Simulation summary

Mo(110) slab with a p(2×1) array of O adatoms in threefold-coordinated hollows (½ monolayer), surface Mo atom (bonded to O and 10 Mo, and to C and Ru of the adsorbate; 1.2 Å below the adsorbate-free surface's top heavy atom; one of 2 alike) beside reacted tricarbonyl(2,3-dimethylbutadiene)ruthenium (split into C8H10O2Ru (on Mo and O) and CO (on Mo)), coverage 0.89 per nm² by r2SCAN+rVV10 (remark: other products may be lower) → bond length Mo-O 2.20 Å, shortest bond length Mo-Mo 2.63 Å, longest bond length Mo-Mo 3.18 Å, bond length Mo-C (to the adsorbate) 2.05 Å, bond length Mo-Ru (to the adsorbate) 2.66 Å